formula & case & theory & remark & atomic charge of the reacting Cl atom at the transition state from Bader analysis [e] \\
\hline
Ru(10$\bar{1}$0) with a terrace Cl coverage of 1.1 nm⁻² & etch step *RuCl + *Cl → RuCl2(g) (the Ru is an adatom, and takes Cl from the terrace), A = 0.92 nm² per surface cell & r2SCAN+rVV10 & r2SCAN+rVV10's magnetism here may be an artefact; the saddle may be that of another motion & -0.52 \\